First-principles data

Formula	Symmetry	Case	Functional	Remark	Substitution energy [eV]
B2 IrAl	Pm-3m, #221	palladium-on-aluminum substitution, 1 in 16	SevenNet-0 (machine-learned potential)	-	1.9
HfZr2TaS8	C2/m	Se substituting for S (site 3 of 4), 1 in 16	r2SCAN+SOC	doubtful: it includes the strain energy of another functional's geometry	0.4
HfCuAl5	P4/mmm, #123	zinc-on-copper substitution, 1 in 4	r2SCAN meta-GGA	-	1.1
Ag2PO4	Fddd, #70	sulfur-on-phosphorus substitution, 1 in 6	HSE06 hybrid DFT	-	1.8
La2MnIr3	R-3m, #166	ruthenium-on-iridium substitution, 1 in 12	HSE06 hybrid DFT	doubtful: it includes the strain energy of another functional's geometry	1.0
IrCo4Cu3Al8	Pmm2, #25	lithium-on-copper substitution (next to 8 Al, 5 Cu and 1 Ir), 1 in 6	HSE06 hybrid DFT	doubtful	0.0
Ca2ScBiO6	P2_1/c, #14	antimony-on-bismuth substitution, 1 in 4	r2SCAN+D3(BJ)	-	-2.7
In2Au2Sn	P-3m1	Li substituting for Au, 1 in 12	r2SCAN meta-GGA	doubtful	-0.4
CrN	I4/mmm, #139	manganese-on-chromium substitution, 1 in 16	r2SCAN meta-GGA	-	0.7
MoAl5	P6_322, #182	iridium-on-aluminum substitution (site 2 of 3), 1 in 40	r2SCAN meta-GGA	-	-0.1
Ti2V2GeSi	P4mm	W substituting for V, 1 in 8	r2SCAN+SOC	doubtful: it includes the strain energy of another functional's geometry	0.6
Ag2ZnSnSTe3	Cm	I substituting for Te (site 2 of 2), 1 in 12	HSE06 hybrid DFT	doubtful: it includes the strain energy of another functional's geometry	0.3
LaNiBi	P6_3/mmc, #194	cadmium-on-bismuth substitution, 1 in 12	r2SCAN+rVV10	-	1.9
URhAl	P-62m, #189	iridium-on-rhodium substitution (next to 6 Al and 3 U), 1 in 9	HSE06 hybrid DFT	doubtful: it includes the strain energy of another functional's geometry	-0.2
Ta2PdS6	C2/m, #12	germanium-on-sulfur substitution (site 3 of 3), 1 in 18	r2SCAN-L	doubtful: it includes the strain energy of another functional's geometry	2.6
Sc2InN3	P4/mmm, #123	sulfur-on-nitrogen substitution (next to 1 In and 5 Sc), 1 in 24	r2SCAN+D3(BJ)-ATM	-	1.2
CaAg2In2	Fmmm, #69	zirconium-on-calcium substitution, 1 in 6	PET-OMAD-S (machine-learned potential)	-	1.5
chalcopyrite CuBSe2	-	tantalum-on-copper substitution, 1 in 8	r2SCAN meta-GGA	-	3.8
L12 MnPt3	-	lithium-on-manganese substitution, 1 in 8	DFT (PBEsol)	-	-0.3
La2RuCo3	P6_3/mmc, #194	iridium-on-ruthenium substitution, 1 in 6	PET-OMat-S (machine-learned potential)	-	-1.0
CaAl2Te4	Cccm, #66	arsenic-on-tellurium substitution (site 2 of 2), 1 in 16	HSE06 hybrid DFT	doubtful: it includes the strain energy of another functional's geometry	1.9
TiHf5NbC7	Cm, #8	nitrogen-on-carbon substitution (site 2 of 7), 1 in 21	MACE-MPA-0 (machine-learned potential)	-	-2.0
Hf4C2SbTe	P-6m2	Si substituting for C, 1 in 8	PET-MAD-S 1.6 (machine-learned potential)	-	1.9
MgZn2O3	Amm2, #38	tin-on-zinc substitution (site 3 of 4), 1 in 8	optB88-vdW	doubtful: it includes the strain energy of another functional's geometry	2.4